{"compound": "BaZnAl3", "space_group": "I-4m2", "method": "r²SCAN", "average DOS within approximately ±0.2 eV of the Fermi level [states/eV per atom]": 0.337}
{"compound": "TiAuZn2", "space_group": "F-43m", "system": "(110) surface, 4.4 Å film", "method": "HSE06", "average DOS within approximately ±0.2 eV of the Fermi level [states/eV per atom]": 0.734}
{"compound": "YAu2In", "system": "(110) film, about 7 Å thick, with Hg for the outermost Au", "method": "PBEsol", "remark": "doubtful", "average DOS within approximately ±0.2 eV of the Fermi level [states/eV per atom]": 0.764}
{"compound": "MgAg3Zn3", "system": "(0001) thin film, thickness ≈ 9 Å, indices referred to the ordered cell", "method": "vdW-DF", "average DOS within approximately ±0.2 eV of the Fermi level [states/eV per atom]": 0.394}